Within HSE, the Au_Ge defect in rutile GeO2 in P42/mnm (charge 0, spin 1/2, about C2h symmetry, nucleus: Ge with 6 O at 1.82 to 1.93 Å, 2.94 Å from the atom with the most spin, mean of 2 alike) is found to have a quadrupole coupling eQVzz/h of ⁷³Ge of -26.1 MHz, a field-gradient asymmetry η of 0.68, a net spin on the atom (in its Voronoi cell) of -0.001 electrons and a net s spin on the atom (in its PAW sphere) of -0.002 electrons.
Within r2SCAN on HSE06 geometries, Ti_Al-Ge_Al in AlN (charge +1, spin 1/2, about Cs symmetry, nucleus: Ge with 4 N at 1.86 to 1.89 Å, part of the defect, 3.24 Å from the atom with the most spin) is found to have a quadrupole coupling eQVzz/h of ⁷³Ge of 10.1 MHz and a net spin on the atom (in its Voronoi cell) of 0.016 electrons.
Within DD-PBE0 on HSE06 geometries, N_O-Ge_Zr in baddeleyite (O2Zr) (charge 0, spin 1/2, on the O site with 3 Zr at a mean 2.09 Å, about C1 symmetry, nucleus: Ge with 5 O at 1.86 to 2.07 Å and 1 N at 1.93 Å, part of the defect, 1.93 Å from the atom with the most spin) (remark: this charge is never the stable one) is found to have a quadrupole coupling eQVzz/h of ⁷³Ge of 15.1 MHz and a net spin on the atom (in its Voronoi cell) of -0.006 electrons.
Within r2SCAN on HSE06 geometries, N_i-Ge_Ga in GaN (charge +1, spin 1/2, about C1 symmetry, nucleus: Ge with 4 N at 1.80 to 1.88 Å, part of the defect, 2.66 Å from the atom with the most spin) (remark: the sign means little, as η is near 1) is found to have a quadrupole coupling eQVzz/h of ⁷³Ge of 14.4 MHz.
V_La-Ge_La in hexagonal La2O3 in P-3m1 (charge -1, spin 1/2, about C1 symmetry, nucleus: Ge with 4 O at 1.76 to 1.79 Å, part of the defect, 3.37 Å from the atom with the most spin) was studied in HSE (remark: this charge is never the stable one), where its quadrupole coupling eQVzz/h of ⁷³Ge equals -19.8 MHz, its field-gradient asymmetry η equals 0.74, its net spin on the atom (in its Voronoi cell) equals -0.002 electrons, its net s spin on the atom (in its PAW sphere) equals -0.001 electrons, its net p spin on the atom (in its PAW sphere) equals -0.001 electrons and its net d spin on the atom (in its PAW sphere) equals 0.001 electrons.
Within HSE, O_i-Ge_Y in cubic O3Y2 (charge +2, spin 1/2, on the Y site with 6 O at a mean 2.28 Å, about C1 symmetry, nucleus: Ge with 5 O at 1.80 to 1.97 Å, part of the defect, 3.09 Å from the atom with the most spin) is found to have a quadrupole coupling eQVzz/h of ⁷³Ge of -31.2 MHz, a field-gradient asymmetry η of 0.56, a net spin on the atom (in its Voronoi cell) of -0.003 electrons, a net p spin on the atom (in its PAW sphere) of -0.001 electrons and a net d spin on the atom (in its PAW sphere) of -0.001 electrons.
Ge_Si-C_Si in β-N4Si3 (charge -1, spin 1/2, about C1 symmetry, nucleus: Ge with 4 N at 1.81 to 1.88 Å, part of the defect, 3.02 Å from the atom with the most spin) was studied in HSE, where its quadrupole coupling eQVzz/h of ⁷³Ge equals 17.1 MHz, its field-gradient asymmetry η equals 0.81, its net spin on the atom (in its Voronoi cell) equals 0.043 electrons, its net s spin on the atom (in its PAW sphere) equals 0.021 electrons, its net p spin on the atom (in its PAW sphere) equals 0.020 electrons and its net d spin on the atom (in its PAW sphere) equals 0.001 electrons.